Relaxed structures from a DFT study of a Ga vacancy near the interface of HfO2 on GaN(0001)

They can include metastable forms and reference structures, such as a clean host or a free molecule. Learned potentials proposed many of the starting structures, and made any amorphous part.

A periodic cell (Ga74H4Hf36N75O73, charge +3), relaxed in r2SCAN:
262
Lattice="11.4785 0 0 -0.4415 11.47 0 0.3635 -0.1144 23.3649" pbc="T T T"
N 8.911 2.628 0.039
N 6.715 0.445 0.066
N 0.565 1.659 0.135
N 5.761 3.448 0.052
N 2.55 4.033 0.12
N 10.929 4.749 0.119
N 10.255 7.883 0.067
N 0.978 10.292 0.102
N 4.845 6.442 0.184
N 7.008 8.664 0.204
N 4.146 9.369 0.241
N 3.639 1.034 0.311
N 7.995 5.669 0.265
N 1.838 7.069 0.258
N 9.323 10.96 0.29
Ga 4.35 4.606 0.728
Ga 0.527 8.476 0.707
Ga 8.832 9.103 0.692
Ga 2.776 10.646 0.735
Ga 8.477 0.874 0.78
Ga 5.378 1.673 0.818
Ga 10.687 2.947 0.789
Ga 7.535 3.82 0.767
Ga 1.207 5.277 0.81
Ga 9.815 6.133 0.827
Ga 5.845 10.117 0.832
Ga 2.222 2.252 0.899
Ga 6.637 6.887 0.949
Ga -0.351 11.449 0.946
Ga 3.544 7.659 0.988
N 8.445 0.78 2.743
N 7.541 3.831 2.745
N 4.402 4.572 2.733
N 0.463 8.431 2.702
N 8.857 9.159 2.704
N 2.693 10.712 2.732
N 5.35 1.556 2.766
N 2.238 2.288 2.837
N 10.641 3.024 2.781
N 1.304 5.31 2.767
N 9.754 6.115 2.79
N 5.818 10.001 2.786
N 6.654 6.876 2.851
N 11.075 11.446 2.85
N 3.542 7.644 2.952
Ga 6.69 0.305 3.416
Ga 3.582 1.015 3.4
Ga 8.868 2.551 3.401
Ga 5.77 3.335 3.389
Ga 2.647 4.082 3.438
Ga 11.046 4.806 3.447
Ga 7.999 5.592 3.431
Ga 4.908 6.301 3.387
Ga 1.672 7.095 3.354
Ga 10.179 7.919 3.385
Ga 7.118 8.69 3.409
Ga 4.045 9.514 3.352
Ga 0.944 10.174 3.413
Ga 9.289 10.93 3.399
Ga 0.466 1.766 3.456
N 1.709 7.088 5.346
N 10.167 7.893 5.347
N 4.011 9.444 5.348
N 6.659 0.243 5.369
N 3.567 0.998 5.362
N 0.456 1.761 5.401
N 8.845 2.528 5.367
N 5.757 3.31 5.354
N 2.641 4.087 5.42
N 11.06 4.823 5.432
N 7.956 5.591 5.388
N 4.878 6.338 5.377
Ga 3.512 7.633 5.42
N 7.091 8.652 5.379
N 0.919 10.168 5.367
N 9.29 10.925 5.362
Ga 8.429 0.734 6.005
Ga 5.334 1.513 5.98
Ga 2.226 2.265 5.988
Ga 10.604 3.026 6.025
Ga 7.526 3.799 6.005
Ga 4.423 4.556 5.992
Ga 9.727 6.122 5.997
Ga 6.64 6.878 6.008
Ga 8.863 9.153 6.038
Ga 5.779 9.928 5.992
Ga 2.665 10.688 5.991
Ga 11.055 11.435 6.008
Ga 0.431 8.403 6.056
Ga 1.323 5.342 6.164
N 5.342 1.474 7.936
N 2.235 2.208 7.94
N 4.431 4.534 7.946
N 2.425 7.302 7.882
N 2.67 10.654 7.949
N 11.49 -0.016 7.968
N 8.423 0.689 7.963
N 10.569 2.983 7.99
N 7.517 3.78 7.972
N 9.694 6.112 7.955
N 6.604 6.866 7.988
N 0.379 8.46 7.962
N 8.844 9.133 8.005
N 5.758 9.894 7.955
N 1.286 5.164 8.224
N 3.431 7.637 8.298
Ga 3.569 0.982 8.55
Ga 6.679 0.216 8.601
Ga 0.464 1.739 8.603
Ga 8.817 2.46 8.601
Ga 5.757 3.237 8.588
Ga 2.713 3.94 8.592
Ga 10.911 4.779 8.577
Ga 7.97 5.571 8.593
Ga 0.878 10.157 8.586
Ga 5.029 6.13 8.734
Ga 10.195 7.857 8.663
Ga 7.096 8.659 8.653
Ga 4.061 9.649 8.723
Ga 9.318 10.907 8.659
Ga 1.305 5.357 10.403
N 6.662 0.183 10.546
N 3.595 0.974 10.47
N 5.705 3.282 10.528
N 7.91 5.566 10.54
N 0.901 10.171 10.534
N 0.498 1.76 10.577
N 8.82 2.456 10.57
N 2.693 4.047 10.598
N 10.949 4.854 10.608
N 4.808 6.307 10.614
N 7.07 8.679 10.593
N 3.98 9.391 10.606
N 9.333 10.918 10.639
N 10.145 7.828 10.658
Ga 5.353 1.479 11.144
Ga 10.604 3.021 11.083
Ga 7.478 3.755 11.071
Ga 6.641 6.895 11.129
Ga 8.398 0.652 11.244
Ga 2.299 2.227 11.153
O 1.72 7.027 11.184
Ga 0.361 8.48 11.205
Ga 2.646 10.71 11.15
Ga 11.531 -0.02 11.284
Ga 3.59 7.638 11.271
Ga 5.761 9.942 11.338
Ga 4.423 4.495 11.377
Ga 9.604 6.084 11.374
Ga 8.833 9.149 11.372
O 5.441 1.334 12.946
O 10.521 2.808 12.935
O 7.453 3.634 12.925
O 6.458 6.906 12.939
H 8.834 9.186 12.921
O 2.495 1.939 12.988
O 0.596 8.687 13.047
O 2.66 10.803 12.957
O 0.374 0.079 13.14
O 3.495 7.696 13.119
O 8.306 0.587 13.182
O 4.599 4.404 13.211
O 9.044 6.083 13.18
O 5.638 9.912 13.171
Hf 1.613 7.125 13.859
Hf 0.677 2.037 13.97
Hf 8.775 2.445 13.957
Hf 3.996 0.857 14.08
Hf 6.844 5.246 14.101
Hf 5.265 8.105 14.211
Hf 1.172 10.258 14.339
O 0.082 5.947 14.491
O 1.597 3.671 14.646
O 5.196 6.211 14.873
Hf 7.054 11.04 14.855
O 6.99 8.941 14.965
O 8.777 4.152 15.075
Hf 9.618 6.105 15.089
Hf 4.014 4.484 15.168
O 10.365 1.893 15.343
O 2.607 6.004 15.275
O 1.556 8.31 15.397
O 2.875 10.752 15.37
O 5.635 0.351 15.54
O 1.378 0.949 15.502
O 3.996 2.343 15.598
O 7.806 1.683 15.665
O 6.009 4.04 15.704
O 7.66 6.366 15.734
O 11.302 10.041 15.792
O 4.28 8.492 16.041
O 8.701 10.659 15.968
Hf 0.884 4.779 16.154
O 9.82 7.788 16.35
Hf 11.024 0.243 16.651
Hf 7.922 8.704 16.695
Hf 6.022 2.139 16.775
O 10.283 4.998 16.788
Hf 4.223 10.419 16.846
Hf 9.373 3.039 16.95
O 2.674 4.178 16.994
Hf 2.988 7.179 16.96
O 6.342 10.16 17.049
Hf 2.468 2.048 17.155
O 0.354 3.143 17.224
O 4.573 5.673 17.157
Hf 0.093 8.578 17.219
O 0.876 6.51 17.302
Hf 6.651 5.47 17.416
O 7.525 3.482 17.595
O 3.606 0.451 17.849
O 2.109 8.902 17.857
O 1.038 0.874 18.008
O 9.915 1.4 18.026
O 6.744 7.498 17.962
O 4.431 2.747 18.209
O 10.674 10.177 18.17
O 6.203 0.86 18.357
O 8.514 5.961 18.613
Hf 10.447 5.754 18.729
O 8.244 9.446 18.666
Hf 3.755 4.643 18.809
O 4.517 9.785 18.816
O 3.101 6.667 18.963
O 10.892 7.684 19.096
Hf 6.465 10.501 19.114
Hf 11.577 2.251 19.185
O 5.814 4.883 19.232
O 2.052 3.195 19.303
O 10.177 3.797 19.305
Hf 4.402 1.008 19.706
Hf 2.934 8.871 19.718
Hf 7.816 7.552 19.786
Hf 9.729 10.431 19.908
O 8.427 0.108 20.374
O 11.375 0.588 20.412
O 2.519 10.674 20.449
O 6.488 8.938 20.514
O 5.607 2.425 20.73
O 5.819 -0.027 20.755
O 10.038 5.912 20.904
O 9.153 8.624 20.89
O 3.895 4.67 20.968
O 1.326 5.275 21.042
O 1.531 7.936 20.966
O 2.867 1.554 21.13
Hf 6.138 4.338 21.143
O 4.107 7.849 21.052
O 11.598 2.928 21.207
O 7.981 3.426 21.161
O 6.859 6.416 21.227
O 11.255 9.812 21.168
Hf 10.984 7.777 21.262
Hf 7.194 1.274 21.461
Hf 2.079 3.421 21.467
Hf 1.481 -0.09 21.575
Hf 9.973 3.983 21.563
Hf 2.749 6.452 21.622
Hf 5.779 8.043 22.123
H 8.239 5.786 22.639
H 9.768 10.889 22.642
H 3.959 1.032 22.661

A periodic cell (Ga74H4Hf36N75O73, charge +2, net moment 1 μB), relaxed in r2SCAN:
262
Lattice="11.4785 0 0 -0.4415 11.47 0 0.3635 -0.1144 23.3649" pbc="T T T"
N 8.889 2.573 0.028
N 5.763 3.391 0.048
N 6.705 0.408 0.09
N 0.556 1.604 0.115
N 2.54 3.993 0.111
N 10.926 4.72 0.103
N 4.854 6.39 0.127
N 10.244 7.862 0.084
N 0.979 10.258 0.118
N 1.821 7.032 0.198
N 6.992 8.629 0.224
N 4.143 9.339 0.207
N 3.634 0.983 0.322
N 7.981 5.638 0.273
N 9.309 10.922 0.318
Ga 4.352 4.569 0.723
Ga 0.529 8.442 0.723
Ga 8.812 9.069 0.724
Ga 8.461 0.83 0.81
Ga 5.369 1.626 0.844
Ga 10.673 2.906 0.762
Ga 7.533 3.784 0.77
Ga 1.211 5.257 0.805
Ga 9.803 6.104 0.825
Ga 2.776 10.594 0.769
Ga 2.216 2.208 0.884
Ga 3.536 7.613 0.936
Ga 5.82 10.076 0.864
Ga 6.613 6.849 0.968
Ga -0.36 11.398 0.961
N 7.54 3.798 2.747
N 4.41 4.558 2.72
N 0.463 8.395 2.703
N 8.841 9.126 2.723
N 8.427 0.745 2.768
N 5.339 1.523 2.785
N 2.232 2.241 2.819
N 10.635 2.991 2.759
N 1.311 5.3 2.763
N 9.738 6.087 2.781
N 3.538 7.605 2.848
N 5.777 9.953 2.817
N 2.699 10.652 2.762
N 6.621 6.84 2.867
N 11.063 11.415 2.86
Ga 6.666 0.254 3.438
Ga 3.573 0.962 3.41
Ga 8.865 2.52 3.41
Ga 5.763 3.311 3.389
Ga 2.659 4.042 3.393
Ga 11.041 4.785 3.411
Ga 7.979 5.568 3.435
Ga 4.846 6.313 3.446
Ga 1.733 7.103 3.381
Ga 10.179 7.887 3.388
Ga 7.095 8.652 3.429
Ga 4.008 9.397 3.438
Ga 0.935 10.137 3.425
Ga 9.277 10.897 3.416
Ga 0.46 1.739 3.452
N 5.765 3.272 5.349
N 1.714 7.113 5.329
N 10.146 7.874 5.342
N 6.644 0.197 5.389
N 3.556 0.957 5.372
N 0.452 1.744 5.399
N 8.856 2.505 5.382
N 2.665 4.042 5.364
N 11.057 4.811 5.399
N 7.952 5.567 5.393
N 4.842 6.319 5.401
N 7.07 8.622 5.391
N 3.967 9.337 5.413
N 0.893 10.146 5.37
N 9.276 10.904 5.373
Ga 8.412 0.708 6.017
Ga 5.327 1.481 5.982
Ga 2.229 2.244 5.976
Ga 10.618 3.026 6.02
Ga 7.526 3.776 6.006
Ga 4.441 4.525 5.993
Ga 1.359 5.349 5.961
Ga 9.721 6.11 5.993
Ga 6.612 6.845 6.019
Ga 3.453 7.544 5.992
Ga 8.837 9.13 6.042
Ga 5.73 9.875 6.021
Ga 2.647 10.634 6.005
Ga 11.044 11.414 6.01
Ga 0.411 8.377 6.077
N 5.336 1.452 7.931
N 2.239 2.241 7.943
N 4.481 4.487 7.946
N 11.469 -0.004 7.969
N 8.4 0.698 7.979
N 10.655 3.084 8.001
N 7.534 3.767 7.971
N 1.546 5.455 7.982
N 9.7 6.12 7.962
N 6.574 6.836 7.998
N 3.275 7.288 8.017
N 0.32 8.44 7.96
N 8.784 9.143 8.008
N 5.642 9.82 7.979
N 2.628 10.607 7.96
Ga 3.573 0.924 8.526
Ga 6.619 0.15 8.588
Ga 0.475 1.74 8.588
Ga 8.854 2.485 8.58
Ga 5.773 3.216 8.589
Ga 2.771 3.966 8.571
Ga 11.023 4.905 8.573
Ga 7.944 5.57 8.582
Ga 7.037 8.637 8.633
Ga 3.864 9.288 8.628
Ga 0.838 10.117 8.579
Ga 9.296 10.906 8.649
Ga 4.845 6.235 8.65
N 2.14 6.613 8.653
Ga 10.157 7.896 8.656
N 3.602 0.959 10.444
N 6.652 0.173 10.537
N 5.719 3.26 10.538
N 7.918 5.563 10.538
N 0.882 10.164 10.544
N 0.507 1.762 10.558
N 8.85 2.477 10.554
N 2.704 4.065 10.568
N 11.028 4.901 10.589
N 4.79 6.298 10.615
N 7.052 8.667 10.581
N 3.933 9.334 10.58
N 9.332 10.922 10.633
Ga 1.373 5.376 10.723
N 10.13 7.849 10.675
Ga 2.317 2.217 11.091
Ga 10.633 3.038 11.052
Ga 7.488 3.754 11.061
Ga 6.61 6.882 11.1
Ga 2.647 10.693 11.118
Ga 8.395 0.663 11.191
Ga 5.347 1.461 11.158
Ga 11.528 -0.01 11.29
Ga 3.596 7.618 11.32
Ga 0.315 8.518 11.283
Ga 5.724 9.922 11.282
Ga 4.467 4.503 11.368
Ga 9.593 6.113 11.359
Ga 8.794 9.163 11.364
O 1.678 7.002 11.544
O 2.54 2.055 12.914
O 10.581 2.869 12.91
O 7.485 3.653 12.924
O 6.451 6.938 12.931
H 8.792 9.227 12.918
O 2.635 10.878 12.928
O 5.418 1.318 12.962
O 0.382 0.13 13.145
O 8.33 0.637 13.127
O 0.551 8.765 13.121
O 5.699 9.947 13.143
O 4.637 4.451 13.218
O 9.038 6.113 13.166
O 3.513 7.792 13.177
Hf 0.767 2.075 13.934
Hf 8.836 2.487 13.923
Hf 1.621 7.193 13.88
Hf 3.952 0.894 14.118
Hf 6.861 5.282 14.082
Hf 5.268 8.128 14.227
Hf 1.222 10.32 14.368
O 0.089 6.009 14.486
O 1.601 3.742 14.641
Hf 6.999 11.069 14.697
O 5.218 6.247 14.884
O 6.969 8.991 14.971
O 8.863 4.184 15.051
Hf 9.626 6.215 15.077
Hf 4.043 4.532 15.19
O 1.807 1.022 15.29
O 10.457 1.886 15.338
O 2.615 6.056 15.298
O 3.022 10.66 15.315
O 5.686 0.355 15.543
O 1.535 8.37 15.451
O 7.837 1.729 15.595
O 4.125 2.406 15.615
O 6.063 4.098 15.703
O 7.673 6.41 15.73
O -0.107 10.202 15.845
O 8.626 10.694 15.932
Hf 0.874 4.847 16.143
O 4.318 8.477 16.111
O 9.822 7.919 16.296
Hf 10.747 0.213 16.66
Hf 6.096 2.166 16.744
Hf 7.868 8.722 16.715
O 10.235 5.166 16.779
Hf 9.433 3.154 16.905
Hf 4.281 10.426 16.873
O 2.652 4.164 16.983
Hf 2.982 7.211 16.996
Hf 2.537 2.015 17.109
O 6.338 10.12 17.132
O 4.568 5.659 17.15
Hf 0.092 8.651 17.223
O 0.187 3.333 17.265
O 0.867 6.554 17.329
Hf 6.671 5.482 17.426
O 7.57 3.526 17.582
O 0.935 0.99 17.758
O 3.589 0.444 17.852
O 2.1 8.926 17.903
O 9.84 1.483 18.029
O 6.746 7.496 17.981
O 4.458 2.748 18.207
O 10.616 10.22 18.181
O 6.2 0.859 18.326
O 8.547 5.99 18.623
Hf 10.502 5.795 18.746
O 8.248 9.466 18.692
Hf 3.755 4.626 18.793
O 4.508 9.838 18.87
O 3.102 6.653 18.979
Hf 11.574 2.283 19.134
O 10.854 7.744 19.098
O 5.814 4.894 19.231
Hf 6.472 10.519 19.171
O 2.051 3.132 19.264
O 10.197 3.854 19.372
Hf 4.438 1.046 19.703
Hf 7.849 7.559 19.798
Hf 2.932 8.915 19.755
Hf 9.722 10.456 19.95
O 11.462 0.58 20.311
O 8.449 0.147 20.418
O 6.487 8.937 20.525
O 2.511 10.692 20.495
O 5.645 2.454 20.71
O 5.843 0.021 20.776
O 3.878 4.654 20.948
O 10.037 5.963 20.926
O 1.498 7.94 20.937
O 9.138 8.659 20.933
O 1.306 5.243 20.954
O 2.91 1.573 21.143
O 4.094 7.845 21.053
O 11.601 2.89 21.202
O 7.989 3.477 21.184
Hf 6.136 4.376 21.153
O 6.883 6.418 21.21
O 11.225 9.857 21.238
Hf 10.961 7.817 21.301
Hf 7.212 1.327 21.52
Hf 2.074 3.404 21.456
Hf 9.996 4.011 21.542
Hf 1.478 -0.053 21.61
Hf 2.716 6.441 21.555
Hf 5.775 8.028 22.132
H 8.222 5.756 22.648
H 3.979 0.964 22.67
H 9.751 10.836 22.67

A periodic cell (Ga74H4Hf36N75O73, charge +2, net moment 1 μB), relaxed in r2SCAN:
262
Lattice="11.4785 0 0 -0.4415 11.47 0 0.3635 -0.1144 23.3649" pbc="T T T"
N 8.907 2.591 0.032
N 6.719 0.421 0.083
N 0.569 1.611 0.128
N 5.769 3.409 0.053
N 2.551 4.007 0.123
N 10.946 4.73 0.126
N 4.864 6.404 0.139
N 10.267 7.868 0.096
N 0.992 10.258 0.132
N 1.839 7.041 0.218
N 7.013 8.638 0.224
N 4.158 9.351 0.213
N 3.644 0.995 0.323
N 7.998 5.647 0.275
N 9.327 10.929 0.323
Ga 4.361 4.583 0.731
Ga 0.549 8.441 0.742
Ga 8.834 9.073 0.727
Ga 8.478 0.843 0.797
Ga 5.381 1.642 0.837
Ga 10.689 2.916 0.77
Ga 7.542 3.794 0.768
Ga 1.227 5.27 0.827
Ga 9.82 6.112 0.833
Ga 2.789 10.605 0.769
Ga 2.229 2.221 0.891
Ga 3.553 7.627 0.945
Ga 5.841 10.089 0.855
Ga 6.629 6.859 0.965
Ga -0.34 11.405 0.969
N 7.547 3.809 2.746
N 4.415 4.575 2.732
N 0.499 8.384 2.747
N 8.872 9.126 2.734
N 8.446 0.754 2.757
N 5.35 1.539 2.78
N 2.243 2.254 2.827
N 10.647 2.998 2.767
N 1.327 5.32 2.796
N 9.752 6.097 2.793
N 5.808 9.97 2.807
N 2.712 10.664 2.768
N 6.641 6.852 2.865
N 3.564 7.624 2.858
N -0.393 11.414 2.873
Ga 6.683 0.276 3.427
Ga 3.586 0.976 3.409
Ga 8.871 2.53 3.405
Ga 5.767 3.328 3.391
Ga 2.666 4.052 3.413
Ga 11.051 4.789 3.421
Ga 7.991 5.575 3.435
Ga 4.867 6.329 3.448
Ga 1.791 7.104 3.43
Ga 10.206 7.886 3.404
Ga 7.117 8.662 3.422
Ga 4.041 9.42 3.424
Ga 0.957 10.138 3.437
Ga 9.29 10.906 3.411
Ga 0.472 1.745 3.454
N 6.659 0.235 5.374
N 3.559 0.968 5.371
N 0.453 1.736 5.402
N 8.847 2.514 5.373
N 5.751 3.298 5.353
N 2.652 4.05 5.385
N 11.056 4.804 5.4
N 7.966 5.571 5.39
N 4.881 6.337 5.399
N 1.839 7.105 5.433
N 10.202 7.866 5.388
N 7.104 8.635 5.385
N 4.022 9.392 5.384
N 0.912 10.121 5.407
N 9.287 10.908 5.371
Ga 8.421 0.719 6.016
Ga 5.329 1.504 5.983
Ga 2.227 2.245 5.985
Ga 10.606 3.011 6.019
Ga 7.516 3.783 6.007
Ga 4.424 4.557 5.999
Ga 1.341 5.339 6.01
Ga 9.725 6.089 6.013
Ga 6.646 6.857 6.026
Ga 0.489 8.329 6.04
Ga 8.866 9.134 6.035
Ga 5.782 9.918 6.011
Ga 2.681 10.647 6.003
Ga 11.051 11.408 6.002
Ga 3.607 7.628 6.082
N 5.314 1.497 7.93
N 2.214 2.214 7.942
N 4.378 4.605 7.946
N 8.397 0.678 7.974
N 10.568 2.977 7.991
N 7.48 3.764 7.969
N 1.224 5.282 8.01
N 9.646 6.078 7.977
N 6.578 6.86 7.991
N 8.843 9.129 8.002
N 5.727 9.893 7.958
N 2.66 10.567 7.953
N 11.035 11.4 7.962
N 0.407 8.278 8.055
Ga 3.568 0.918 8.525
Ga 6.614 0.194 8.595
Ga 0.45 1.704 8.594
Ga 8.785 2.455 8.594
Ga 5.692 3.293 8.586
Ga 2.679 3.975 8.57
Ga 10.88 4.769 8.605
Ga 7.878 5.56 8.594
Ga 4.721 6.443 8.557
Ga 7.057 8.654 8.622
Ga 3.974 9.231 8.555
Ga 0.88 10.152 8.601
Ga 10.063 7.817 8.71
Ga 9.288 10.901 8.67
N 1.615 6.321 8.975
N 1.302 7.634 8.983
N 3.58 0.945 10.435
N 6.628 0.181 10.541
N 5.669 3.276 10.53
N 7.872 5.552 10.545
N 3.943 9.325 10.545
N 0.872 10.152 10.534
N 0.471 1.726 10.556
N 8.796 2.453 10.565
N 2.646 4.025 10.555
N 10.945 4.835 10.615
N 4.732 6.327 10.555
N 7.057 8.666 10.568
N 9.313 10.903 10.644
Ga 1.308 5.356 10.704
N 10.129 7.81 10.681
Ga 2.287 2.198 11.085
Ga 10.587 2.991 11.07
Ga 7.439 3.742 11.071
Ga 6.56 6.881 11.061
Ga 2.653 10.672 11.094
Ga 8.368 0.643 11.212
Ga 5.315 1.47 11.151
Ga 0.398 8.424 11.19
Ga 11.517 -0.047 11.303
Ga 4.391 4.522 11.319
Ga 3.572 7.627 11.326
Ga 5.718 9.919 11.273
Ga 9.557 6.069 11.374
Ga 8.8 9.134 11.378
O 1.692 6.91 11.659
O 2.507 2.026 12.909
O 10.55 2.817 12.922
O 7.457 3.643 12.936
O 6.421 6.931 12.895
H 8.803 9.187 12.928
O 2.626 10.863 12.907
O 5.388 1.331 12.954
O 8.311 0.618 13.144
O 0.572 8.742 13.068
O 5.706 9.944 13.138
O 0.365 0.099 13.153
O 4.529 4.465 13.175
O 8.991 6.095 13.188
O 3.514 7.83 13.183
Hf 0.748 2.052 13.94
Hf 8.809 2.472 13.937
Hf 1.62 7.162 13.862
Hf 3.929 0.881 14.107
Hf 6.893 5.306 14.072
Hf 5.266 8.125 14.212
Hf 1.213 10.273 14.334
O 0.081 5.993 14.488
O 1.57 3.724 14.639
Hf 6.992 11.052 14.722
O 5.234 6.237 14.869
O 6.979 8.973 14.963
O 8.869 4.173 15.057
Hf 4.048 4.522 15.146
Hf 9.637 6.202 15.091
O 1.801 1.02 15.3
O 2.619 6.039 15.288
O 3.008 10.64 15.297
O 10.442 1.871 15.354
O 1.519 8.355 15.44
O 5.668 0.348 15.537
O 7.828 1.71 15.612
O 4.12 2.402 15.602
O 6.066 4.089 15.675
O 7.681 6.408 15.737
O -0.097 10.198 15.84
O 8.636 10.679 15.943
Hf 0.877 4.832 16.145
O 4.319 8.464 16.099
O 9.829 7.908 16.303
Hf 10.759 0.203 16.664
Hf 6.081 2.164 16.734
Hf 7.875 8.711 16.709
O 10.237 5.151 16.789
Hf 9.43 3.139 16.915
Hf 4.264 10.412 16.856
O 2.653 4.156 16.98
Hf 2.986 7.197 16.983
Hf 2.532 2.01 17.092
O 4.571 5.655 17.146
O 6.336 10.123 17.106
Hf 0.108 8.644 17.211
O 0.193 3.318 17.27
O 0.872 6.547 17.322
Hf 6.661 5.477 17.415
O 7.562 3.526 17.575
O 3.594 0.44 17.838
O 0.945 0.982 17.777
O 2.117 8.923 17.889
O 9.847 1.473 18.041
O 6.744 7.493 17.979
O 4.452 2.742 18.207
O 10.627 10.207 18.183
O 6.207 0.865 18.327
O 8.551 5.993 18.627
O 8.249 9.462 18.685
Hf 3.752 4.625 18.789
Hf 10.502 5.791 18.75
O 4.515 9.831 18.858
O 3.103 6.653 18.974
Hf 11.581 2.28 19.141
O 10.885 7.733 19.105
O 5.816 4.891 19.228
Hf 6.473 10.519 19.15
O 2.046 3.16 19.282
O 10.198 3.848 19.378
Hf 4.438 1.042 19.691
Hf 2.943 8.9 19.744
Hf 7.845 7.559 19.794
Hf 9.728 10.448 19.946
O 11.466 0.576 20.321
O 8.453 0.14 20.41
O 6.494 8.945 20.525
O 2.513 10.682 20.483
O 5.64 2.45 20.712
O 5.844 0.015 20.765
O 10.046 5.956 20.935
O 9.15 8.648 20.923
O 3.884 4.658 20.952
O 1.31 5.254 20.989
O 1.517 7.944 20.952
O 2.907 1.569 21.138
Hf 6.138 4.372 21.145
O 4.108 7.841 21.052
O 11.605 2.891 21.212
O 7.991 3.467 21.181
O 6.883 6.42 21.212
O 11.231 9.851 21.243
Hf 10.978 7.809 21.297
Hf 7.214 1.317 21.502
Hf 2.077 3.409 21.46
Hf 9.995 4.005 21.545
Hf 1.489 -0.062 21.604
Hf 2.73 6.442 21.575
Hf 5.786 8.036 22.13
H 8.242 5.767 22.65
H 3.982 0.976 22.671
H 9.78 10.834 22.675
